Calculated properties

[GGA-PBEsol] (001)-oriented orthorhombic Ti5C4O surface [Immm], 15.2 Å film: computed energy gap = 0.00 eV
[GGA-PBEsol] (010)-oriented monoclinic IrSnSe surface [P2_1/c], 9.5 Å film: computed energy gap = 0.00 eV
[HSE] MoCoSi [Pnma]: computed energy gap = 0.00 eV
[vdW-DF3-opt1] (100)-oriented tetragonal Sn2Si3C2Ge3 surface [I-4m2], 3.7 Å film: computed energy gap = 0.00 eV
[r²SCAN] (10-11)-oriented trigonal CoAs2O6 surface [P-31m], 6.1 Å film (remark: not the ground state): computed energy gap = 1.53 eV
[PBEsol+DMFT] BaSrNiBiO6 [I-4m2]: computed energy gap = 0.00 eV
[HSE] Mg2Pt3Al [Cmmm], (010) surface, 6.2 Å film: computed energy gap = 0.00 eV
[HSE] rhombohedral SeO3 [R-3c]: computed energy gap = 2.22 eV
[HSE] (001)-oriented monoclinic ordered Sn0.5Ge0.25Si0.25 surface [P2_1/m], 14.0 Å film, hydrogen-capped: computed energy gap = 1.01 eV
[HSE] Sr5MgIn4, (110) surface slab, about 9 Å thick, with Al for the outermost In: computed energy gap = 0.00 eV
[HSE] (11-20)-oriented rhombohedral Sc4IrCoNi2 surface [R-3m], 11.1 Å film: computed energy gap = 0.00 eV
[HSE] Sc5As4S [I4/m], (100) surface, 8.5 Å film: computed energy gap = 0.00 eV